Formula, Symmetry, Case, Functional, Remark, Result
Ru diffusion along the coincidence interface of Cu(111) with Ru(0001), -, "matched at 13:12 surface cells, rotated by 16.1°, Ru strained by -2.7% and -2.7%", RPBE, the same calculation in r2SCAN missed its lab check; an idealized interface, solute segregation energy from the preferred site in bulk copper (negative for binding) -0.40 eV
fcc Ag, -, "complex formed by Mg at a substitutional site and a monovacancy, at the energy minimum of the migration path", r²SCAN, the same calculation in PBEsol missed its lab check, "minimum principal component of the elastic dipole tensor (positive = expansive) -3.4 eV; middle principal value of the elastic dipole tensor P_ij (positive = expands the crystal) -3.2 eV; elastic dipole tensor, max. principal value (> 0 for expansion) -3.2 eV"
elementary step SiI2CH3* → SiICH3* + I* at the Si/Ti-terminated (0001) surface of Ti5Si3, -, -, optB88-vdW//rev-vdW-DF2, not checked against measurements; the program warned about an electronic state, reaction energy at infinite separation of the adsorbed species -1.23 eV
LuCu2, Imma, -, RPBE, not checked against measurements, "a-axis Drude plasma energy squared 36.6 eV²; squared Drude plasma frequency (ħω_p)² along b 18.1 eV²; ħ²ω_p² (Drude, E ∥ c) 17.5 eV²"
4H-SiC, P6_3mc, "Y-for-Si substitution, 4H polytype, quasi-cubic Si site, q = 0, spin moment 1 μ_B, isotropic average", r2SCAN + T-matrix and Boltzmann transport, "this method missed its lab check; leaves out scattering by the defect's spin or reorientation; rough, as it's largely extrapolated to long waves; rough, as its electronic state depends on the k-points", lattice part of the thermal conductivity at room temperature with 1 × 10²¹ defects per cm³ 43.8 W/(m K)
gas-phase dissociative ionization e⁻ + RuH(hfac)(CO)2 → RuH(hfac)(CO)⁺ + CO + 2 e⁻, -, hfac: hexafluoroacetylacetonato, B2GP-PLYP-D3(BJ)//ωB97X-D3(BJ), not checked against measurements, thermochemical reaction threshold ΔE(0 K) 11.26 eV
monoclinic HfO2, P2_1/c, "complex formed by an Al-for-Hf substitution and an Al-for-Hf substitution, overall spin moment 1 μB when the defect charge is +1, 0 μB when it is 0", HISS, the same atoms are lower as another defect; this method missed its lab check, E(1+/0) - E_VBM 1.39 eV; E_CBM - E(1+/0) 5.18 eV
alpha-cristobalite SiO2 (101) surface carrying 4.9 × 10¹⁴ single silanols/cm², -, "band of the Si-O stretch of OH bonded to Si (mixed with the motion of the slab's own bonds; bend of OH bonded to Hf and Si; 6 modes per cell) at the reacting site after the step O-H* + Hf(OiPr)4 → O-Hf(OiPr)3* + iPrOH, supercell cross-section 1.6 nm²", r2SCAN+rVV10, such values missed their lab check in r2SCAN+rVV10; the product may have lower forms, harmonic wave number of the lowest-energy mode in the band 950 1/cm; highest harmonic frequency in the band 982 1/cm; harmonic IR band position for out-of-plane polarization 962 1/cm; harmonic frequency for in-plane polarization 968 1/cm
monoclinic ZrO2, P21/c, "Cl on O's site next to interstitial H, charge -1, spin 1/2, on the O site with 3 Zr at a mean 2.09 Å, about C1 symmetry, nucleus: O with 4 Zr at 2.14 to 2.23 Å, 2.17 Å from the atom with the most spin", DD-PBE0 on HSE06 geometries, -, "¹⁷O Fermi contact term 0.57 MHz; axial component of the ¹⁷O hyperfine tensor, (A∥ − A_iso)/2 -2.85 MHz; ¹⁷O NQCC -0.86 MHz; spin-up minus spin-down electron count in the atom's Voronoi cell 0.035 electrons"
amorphous Ga-Zn oxide (Ga:Zn = 5:1), -, "O atom (bonded to 3 Ga; 3.62 Å from the defect) at interstitial H (charge +1; as a hydroxyl; nearest metals Ga at 2.4 Å, Zn at 2.6 Å, Ga at 2.6 Å, Zn at 3.1 Å and Ga at 3.1 Å)", r²SCAN, such values missed their lab check; a learned potential made the glass; includes a lasting rearrangement of the glass, C_Q (e²qQ/h) of ¹⁷O 6.37 MHz; η_Q 0.21
an extra F atom in amorphous WN, -, "in one cell, at the highest saddle of the easiest endless path, with nearby atoms W 1.99, W 2.13, W 2.14, N 2.26, N 2.27 Å away, without zero-point energy", r²SCAN, "not checked against measurements; a cell of the glass isn't fully settled; the settled glass's own saddles weren't calculated, which makes the barrier unsure; for H in metallic glasses such barriers are mostly above the measured ones; a learned potential made the glass", "permeation activation energy (per atom, referenced to gas-phase F2) -0.19 eV"
Sb at the Σ5 (001) twist GB in bcc Mo, -, Γ = 1/0.99 atoms/nm², PBEsol, the same calculation in r2SCAN missed its lab check, "E_seg at the most favorable segregation site, relative to a substitutional site in bulk Mo (negative if bound) -0.74 eV"
bixbyite In2O3, -, "N-for-O substitution, charge +2, spin 1/2, about C1 symmetry, nucleus: In with 5 O at 2.09 to 2.21 Å and 1 N at 2.32 Å, 2.32 Å from the atom with the most spin", HSE06, -, indium-115 quadrupole coupling constant eQV_zz/h 266 MHz; quadrupolar asymmetry parameter η_Q 0.31; spin-up minus spin-down electron count in the atom's Voronoi cell 0.010 electrons; s-orbital spin population in the atom's PAW sphere -0.009 electrons; atomic p spin population ρ_p (PAW sphere) -0.006 electrons; d-orbital spin population in the atom's PAW sphere 0.016 electrons
AlRh, Pm-3m, "In-for-Al substitution, chemical potentials bounded by the elemental phases or spontaneous vacancy formation, competing compounds not considered", optB86b-vdW on r2SCAN geometries, not checked against measurements, "In impurity formation energy in the Rh-rich limit, referenced to bulk In -0.09 eV; In impurity formation energy in the Al-rich limit, referenced to bulk In 1.64 eV"
"otherwise clean GaAs(110), strained by +3.0% in its plane", -, "reaction CH3* + H* → CH4(g) (recombinative desorption) at two bonded surface atoms (Ga-CH3 and As-H), 1.44 nm² cell", r2SCAN+rVV10, this method missed its lab check on barriers; a higher saddle may lie on the way, activation barrier 1.58 eV; reverse reaction barrier relative to the adsorbed product state 1.85 eV
"cation–anion codoped Pca2₁ HfO2 (La on 12.5% of cation sites, F on 6.25% of anion sites)", -, "no applied stress, one SQS realization with cell contents Hf28La4O60F4", HSE06, not checked against measurements, a 5.322 angstrom; lattice constant b 5.114 angstrom; lattice constant c 5.169 angstrom
a-InZnO (In:Zn = 2:1), -, "O atom (bonded to 4 In; 3.71 Å from the defect) at an O vacancy (charge +2; the missing O was bonded to 2 In and 2 Zn; nearest metals Zn at 2.1 Å, In at 2.4 Å, Zn at 2.5 Å, In at 2.7 Å and In at 3.2 Å)", HSE06 on r2SCAN geometries, "such values missed their lab check; a learned potential made the glass; the sign means little, as η is near 1", C_Q (e²qQ/h) of ¹⁷O 2.14 MHz
TS2 for H3PO4-assisted Si–N hydrolysis of Si(OH)3-NHSiF3 (Si3N4 cluster model) in water, -, "3 further explicit waters, etchant at 1 mol/L, associative path; at this point: H transfer", ωB97M-V/SMD//B3LYP-D4, -, Si-N Wiberg bond order (bond to the leaving group) 0.36; intrinsic atomic orbital (IAO) charge on the Si center 1.86 e; leaving N atom charge (IAO) -1.00 e
amorphous InGaZnO_x (In/Ga/Zn molar ratio 3/1/1), -, "O atom (of a hydroxyl; neighbours Ga at 1.93 Å (which has 4 O), Zn at 2.08 Å (5 O), In at 2.22 Å (6 O); H at 1.015 Å; 1.01 Å from the defect) at interstitial H (charge -1; as a hydroxyl; nearest metals Ga at 2.4 Å, Zn at 2.5 Å, In at 2.6 Å, In at 2.8 Å and In at 2.9 Å)", r2SCAN ΔSCF, "a learned potential made the glass; it may ionize in a larger cell; metals trap two of the electrons, and in HSE06 such forms are almost never as stable as charge +1; includes a lasting rearrangement of the glass; without the cell's charged background, about 0.2 eV higher per unit of positive charge", core-electron binding energy shift ΔCEBE of O 1s from the O mean in the defect-free film 2.00 eV
amorphous In-Ga oxide (In:Ga = 1:5), -, "Ga atom (with a share of the trapped electrons; neighbours O at 1.90, 1.90 and 1.91 Å; nearest metal In at 2.65 Å; 1.7 Å from the defect) at an O vacancy holding one H (charge -1; as H on metal; the missing O was bonded to 1 In and 2 Ga; nearest metals Ga at 1.7 Å, In at 1.8 Å, Ga at 2.2 Å, Ga at 3.2 Å and Ga at 3.3 Å)", HSE06 on r2SCAN geometries, "such values missed their lab check; a learned potential made the glass; metals trap two of the electrons, and in HSE06 such forms are almost never as stable as charge +1; the sign means little, as η is near 1", C_Q (e²qQ/h) of ⁷¹Ga -16.7 MHz; η_Q 0.91
H-covered GaN(0001) surface with (2×2) periodicity and N adatoms, -, "reaction NH2(g) + H* → NH3(g) (abstraction by a radical) at a surface N adatom, periodic surface cell, 1.05 nm²", RPBE//r2SCAN+rVV10, r2SCAN+rVV10 missed its lab check on barriers; the products lie above the transition state; the saddle covers only part of the step; the saddle may be that of another motion, activation barrier relative to the start of the reaction pathway 0.27 eV; E_TS − E(separated reactants) -0.33 eV
amorphous InGaZnO_x (In/Ga/Zn molar ratio 1/4/1), -, "Ga atom (with a share of the trapped electrons; neighbours O at 1.86, 1.91 and 2.05 Å; nearest metal Zn at 2.39 Å; 3.89 Å from the defect) at an O vacancy holding one H (charge -1; as H on metal; the missing O was bonded to 1 In, 1 Ga and 2 Zn; nearest metals Zn at 1.9 Å, Zn at 2.0 Å, Ga at 2.2 Å, In at 2.2 Å and Ga at 3.4 Å)", r²SCAN, "not checked against measurements; a learned potential made the glass; metals trap two of the electrons, and in HSE06 such forms are almost never as stable as charge +1; includes a lasting rearrangement of the glass; without the cell's charged background, about 0.2 eV higher per unit of positive charge; with the core hole its sign may differ", initial-state Ga 1s core-level binding energy shift relative to the Ga average in the defect-free film 0.00 eV; initial-state gallium 1s core-electron binding energy minus that of the same atom without the defect -0.24 eV
"MgZnO2, Pmc2₁ phase, with 3.12% of O replaced by H (1.3 × 10^21 cm^-3)", -, "ordered alloy, periodic array of neutral dopants, site beside 2 Mg and 2 Zn, at the undoped r2SCAN lattice, site symmetry m, no spin-orbit coupling", TASK on r2SCAN geometries, "not checked against measurements; another form is close in energy, and other methods may prefer it", "valence-band shift ΔE_v relative to the undoped crystal, aligned at the host cores -0.049 eV; unfolded weight at the valence band edge E_v 87 %; H contribution to the valence band maximum 0.0 %; ΔE_C on doping (host-core aligned) 0.091 eV; Bloch spectral weight of the CB edge 96 %; H character of the CBM 2.3 %"
reaction RuCp2* + O* → Ru(cyclo[CCHCHCHCH])(Cp)* + OH* on Ru(10-11), -, -, harmonic transition-state theory on RPBE//rev-vdW-DF2, "an adsorbate's ring lies on the surface, and has nearly left its metal", "lg(k_rev/s⁻¹) at 300 °C, site-normalised, unit coverages -11.4"
AlN(10-10) (clean surface), -, "etch step (*F)(*NH)AlF2 → the surface without it + AlF3(g) (AlF3 leaving; once the site has reacted with 3 HF), supercell cross-section 0.93 nm²", r2SCAN+rVV10, the initial surface has a lower form, highest occupied orbital energy of the initial slab on the absolute vacuum scale -6.57 eV; slab LUMO energy vs. vacuum before the reaction step -3.60 eV
clean bixbyite Y2O3(111), -, "ligand transfer O* + MoF6 → O-MoF5* + F*, which hands F to a top Y atom (originally bonded to 5 O), 1.94 nm^2 surface supercell", r2SCAN+rVV10, -, ΔZPE of activation from the adsorbed state 0.01 eV; difference in zero-point vibrational energy between the transition state and the separated reactants 0.04 eV; ZPE contribution to the adsorption energy of the unreacted adsorbed state 0.03 eV
zircon-type HfSiO4, -, "complex formed by a B-for-Si substitution and an O monovacancy, charge +2, spin 1/2, about Cs symmetry, nucleus: Hf with 8 O at 2.10 to 2.26 Å, 4.15 Å from the atom with the most spin, mean of 2 alike", PBEsol on HSE06 geometries, -, spin-up minus spin-down electron count in the atom's Voronoi cell -0.001 electrons
bare wurtzite ZnO(10-10), -, "ordered monolayer of the carboxylic acid C12H24O2 (R-COOH → RCOO* + H*, R = undecyl, H* on a surface anion), 2.98 molecules per nm², 1 per cell", r2SCAN+rVV10 on rev-vdW-DF2 geometries, this kind of calculation missed its lab check; such changes were mostly too negative, coating-induced vacuum level shift without band bending -0.65 eV
an O vacancy with added H near the interface of SiO2 on 4H-SiC(11-20), -, 0.6 Å into the amorphous SiO2 from interface 1, HISS, one site in one model; the passivant doesn't stay bonded at the defect; involves a charge that breaks a bond of the interface's own; not checked against measurements, "E_b(H) at constant q = 0 (vs. free H atom, E_b > 0 means bound) 1.98 eV; binding energy with respect to free atomic hydrogen for a Fermi level at the 4H-SiC conduction-band edge (positive means favourable) 3.55 eV"
Ti3SiC2, P6_3/mmc, In-for-Si substitution, r²SCAN, -, partial charge on indium from Bader analysis -0.62 e; local magnetic moment on In 0 μ_B; relaxation volume 8.3 Å³; d_min(In-Ti) 2.77 angstrom; d_min(In-Si) 3.07 angstrom
gas-phase addition Mo((CH3)3CN)2Cl2 + SiH4 → MoH(SiH3NC(CH3)3)((CH3)3CN)Cl2, -, -, ωB97X-D3(BJ), -, Hirshfeld charge of the molybdenum atom in the product 0.67 e; Hirshfeld charge of the silicon atom in the product 0.34 e
a free-standing (111) film of 6 cation layers cut from polar orthorhombic (Pca21) ZrO2, -, "polar axis c, 1×2 cell, with 2 × (OH⁻ added on the positive face and H⁺ added on the negative face), doped with 1 Si for Zr per 92 Å² cell, dopants in the outermost cation layer at the polarization's positive face", r2SCAN on r2SCAN+rVV10 geometries, the same calculation in r2SCAN+rVV10 missed its lab check; includes a lasting rearrangement of the host, segregation energy relative to the film center (negative = favorable) -1.631 eV per Si